Calculated properties

Ag$_{2}$CoSn in P6$_{3}$/mmc, no. 194, using the Mg$_{2}$CoSn cell parameters by MACE-MPA-0 (machine-learned potential) => lowest optical phonon at the zone centre (negative if imaginary) 54.31 cm⁻¹
silver aluminum sulfide in P4$_{2}$/m, no. 84 by DFT-PBEsol => calculated band gap 2.91 eV [lab value: AgAlS2 (chalcopyrite, I-42d): band gap = 3.13 eV]
Li$_{2}$PtO$_{2}$ in Immm, no. 71 by DFT (LDA) => calculated band gap 1.49 eV
Rb2Li2CaZnSe4 in C222 by SCAN+rVV10 => calculated smallest direct gap 2.855 eV
Cs$_{2}$K$_{2}$ZnP$_{2}$ in R$\bar{3}$m, no. 166, biaxial ε$_{∥}$ = +1.5%, (11$\bar{2}$0) plane by hybrid DFT (HSE06) => calculated smallest direct gap 1.810 eV
Ga$_{4}$Al$_{3}$N$_{5}$AsP in Cm, no. 8 by DFT (LDA) => density of states within about 0.4 eV of the Fermi level 0.062 states/eV per atom
PbSbTe$_{3}$ in P2$_{1}$/m, no. 11 by r²SCAN+rVV10 => density 7.181 g/cm³, mean distance to the nearest neighbour 3.009 Å, lattice constant a 7.382 Å, lattice constant b 4.403 Å, lattice constant c 10.26 Å, β of the conventional cell 99.23 °
Cr$_{5}$Cu in Cmmm, no. 65 by hybrid DFT (HSE06) => volume 11.2 Å³/atom
LaGa$_{3}$O$_{6}$ in Pc, no. 7 by DFT-PBEsol => bulk modulus 168 GPa
Y$_{2}$CuAgSn in Amm2, no. 38, pressurized to 2 GPa by hybrid DFT (HSE06) => density of states within about 0.2 eV of the Fermi level 0.543 states/eV per atom
2Ha-tantalum diselenide, +0.8% [1$\bar{1}$00] uniaxial strain by TM => density of states within about 0.2 eV of the Fermi level 0.807 states/eV per atom
SrRhZn in Imma, no. 74 by PET-OMat-S (machine-learned potential) => formation energy -0.33 eV/atom